Calculated properties

Crystal  Space group  System  Theory  Remark  Result
Fe$_{3}$CaO$_{4}$  Pm$\bar{3}$m, #221  -  DFT-r2SCAN  doubtful: the run may have ended in a false, metastable or unconverged electronic or spin state  electronic DOS in a window of about ±0.4 eV centered on the Fermi energy 0.587 states/eV per atom; degree of spin polarisation around E$_{F}$ -99.85 %
In3GaP3As  P3m1  neutral As vacancy, 32-atom cell, from the pure elements  DFT-PBEsol  doubtful  energy of formation 1.99 eV
Fe$_{6}$BGe$_{2}$  P$\bar{6}$2m, #189  neutral Ge vacancy defect (VGe), 27-atom cell, from the pure elements  vdW-DF-cx  doubtful: it includes the strain energy of another functional's geometry  energy of formation 2.17 eV
Cu$_{4}$NiRh  P4/mmm, #123  (1 1 0) slab, 3.6 Å film  PBEsol+SOC  -  WF 4.96 eV
Rh$_{4}$MoZr$_{5}$  P4/mmm, #123  -  rMS-RPBEl  -  theoretical energy band gap 0.00 eV
ZnNiY$_{2}$  P4/mmm, #123  (1 1 0) slab, 12.1 Å film  DFT (LDA)  -  electronic DOS in a window of about ±0.2 eV centered on the Fermi energy 0.746 states/eV per atom
LaFe2Si  R-3m  (11-20) surface, 6.1 Å film  DFT-PBEsol  -  total magnetic moment per atom 0.68 Bohr magnetons per atom
NiInSb  F$\bar{4}$3m, #216  neutral In vacancy defect (VIn), 24-atom cell  DFT-PBEsol  doubtful  electronic DOS in a window of about ±0.4 eV centered on the Fermi energy 0.428 states/eV per atom
Ga$_{3}$InNAs$_{3}$  Pm, #6  neutral In vacancy defect (VIn), 32-atom cell  DFT-r2SCAN  -  largest host-atom relaxation distance 0.591 Å
Al$_{5}$Mn  P$\bar{6}$2m, #189  (10$\bar{1}$0) slab, 4.0 Å film  DFT-r2SCAN  doubtful  WF 4.12 eV
AlAuNb  P6$_{3}$/mmc, #194  (11$\bar{2}$0) slab, 6.6 Å film  DFT-PBEsol  -  surface energy per unit area 1.77 J/m2
SnCsF$_{2}$Br  Cm, #8  (0 1 0) slab, 10.7 Å film  DFT-r2SCAN  -  EA 2.23 eV